| crystal | space group | theory | remark | result |
|---|---|---|---|---|
| BaRhAg2In4 | R-3m | PBEsol | - | elastic stiffness constant C33 71.56 GPa; elastic stiffness constant C44 27.30 GPa; ν_VRH 0.325; longitudinal wave velocity of the polycrystalline aggregate 3.383 km/s; speed of sound (shear waves, polycrystal) 1.724 km/s; Debye temperature from elastic constants 200.7 K |
| hexagonal Zr6GaSb2 | No. 189 | r2SCAN | - | elastic stiffness constant C33 157.7 GPa; elastic stiffness constant C44 71.59 GPa; ν_VRH 0.274; longitudinal wave velocity of the polycrystalline aggregate 5.276 km/s; speed of sound (shear waves, polycrystal) 2.944 km/s; Debye temperature from elastic constants 348.0 K |
| rhombohedral Mo2Mn3Co | No. 166 | HSE06 | - | elastic stiffness constant C33 477.1 GPa; elastic stiffness constant C44 90.61 GPa; ν_VRH 0.340; longitudinal wave velocity of the polycrystalline aggregate 6.899 km/s; speed of sound (shear waves, polycrystal) 3.397 km/s; Debye temperature from elastic constants 499.0 K |
| rhombohedral PtPd2Te3Se3 | No. 146 | rVV10 | - | elastic stiffness constant C33 66.74 GPa; elastic stiffness constant C44 20.31 GPa; ν_VRH 0.319 |
| Ba6Mg6In4GaGe | P-62m | r2SCAN | doubtful: it relaxed to a cell whose proportions differ from the given one's by over 8% | elastic stiffness constant C33 44.34 GPa; elastic stiffness constant C44 26.55 GPa; maximum phonon frequency at Γ (simulation cell) 189.5 cm-1; mixing energy relative to Ba3Mg3In2Ga and Ba3Mg3In2Ge in the P-62m structure -1.368 meV/atom; ν_VRH 0.297; longitudinal wave velocity of the polycrystalline aggregate 3.218 km/s |
| rhombohedral Sc2IrNi3 | No. 166 | r2SCAN | - | elastic stiffness constant C33 291.3 GPa; elastic stiffness constant C44 67.50 GPa; ν_VRH 0.326; longitudinal wave velocity of the polycrystalline aggregate 5.483 km/s; speed of sound (shear waves, polycrystal) 2.784 km/s; Debye temperature from elastic constants 384.0 K |
| rhombohedral Ti3Cu2AgS8 | No. 166 | PBEsol | - | elastic stiffness constant C33 152.3 GPa; elastic stiffness constant C44 16.56 GPa; maximum phonon frequency at Γ (simulation cell) 389.3 cm-1; mixing energy relative to Ti3Cu3S8 and Ti3Ag3S8 in the R-3m structure -0.471 meV/atom; ν_VRH 0.373; longitudinal wave velocity of the polycrystalline aggregate 5.551 km/s |
| tetragonal CaAl2Se4 | No. 97 | PBEsol | - | elastic stiffness constant C33 117.6 GPa; elastic stiffness constant C44 24.38 GPa; ν_VRH 0.264; longitudinal wave velocity of the polycrystalline aggregate 4.071 km/s; speed of sound (shear waves, polycrystal) 2.307 km/s; Debye temperature from elastic constants 263.7 K |
| hexagonal ScPd6Sn2 | No. 189 | PBEsol | - | elastic stiffness constant C33 166.0 GPa; elastic stiffness constant C44 43.02 GPa; ν_VRH 0.362; longitudinal wave velocity of the polycrystalline aggregate 4.514 km/s; speed of sound (shear waves, polycrystal) 2.101 km/s; Debye temperature from elastic constants 277.3 K |
| hexagonal CaPt2In | No. 194 | PBEsol | - | elastic stiffness constant C33 149.8 GPa; elastic stiffness constant C44 39.41 GPa; ν_VRH 0.339; longitudinal wave velocity of the polycrystalline aggregate 3.757 km/s; speed of sound (shear waves, polycrystal) 1.855 km/s; Debye temperature from elastic constants 228.8 K |
| NaLi2MoO3F3 | R3 | LDA | - | elastic stiffness constant C33 115.9 GPa; elastic stiffness constant C44 34.82 GPa; maximum phonon frequency at Γ (simulation cell) 916.0 cm-1; mixing energy relative to Na3MoO3F3 and Li3MoO3F3 in the R3 structure -1.550 meV/atom; ν_VRH 0.269; longitudinal wave velocity of the polycrystalline aggregate 5.497 km/s |
| Sn4SbP2 | R-3m | r2SCAN | - | elastic stiffness constant C33 81.06 GPa; elastic stiffness constant C44 35.32 GPa; ν_VRH 0.244; longitudinal wave velocity of the polycrystalline aggregate 3.917 km/s; speed of sound (shear waves, polycrystal) 2.279 km/s; Debye temperature from elastic constants 256.4 K |